First-principles data

Calculations on LuTiSi (P4/nmm) with GGA-PBEsol yield a D(E) averaged from about 0.2 eV below to about 0.2 eV above EF of 0.904 states/eV per atom, a directionally averaged bare plasma frequency of 2.758 eV, an unscreened plasma energy in the basal plane of 3.094 eV, an unscreened plasma frequency along c of 1.917 eV, an orientationally averaged ρλ figure of merit of 17.67 10⁻¹⁶ Ω m² and a resistivity–mean free path product in the basal plane of 14.06 10⁻¹⁶ Ω m².
Calculations on MgAg2Sn (P4/mmm) with HSE yield a D(E) averaged from about 0.2 eV below to about 0.2 eV above EF of 0.256 states/eV per atom.
With AM05, we obtain for Cr5Pt (Cmmm) (remark: doubtful) a D(E) averaged from about 0.2 eV below to about 0.2 eV above EF of 0.729 states/eV per atom, a spin polarization near EF of 31.21 % and a largest local magnetic moment (spin contribution) of 1.941 Bohr magnetons.
Calculations on RhPt (P4/nmm) with WC yield a D(E) averaged from about 0.2 eV below to about 0.2 eV above EF of 1.673 states/eV per atom and an average electron speed at the Fermi level of 3.402 10⁵ m/s.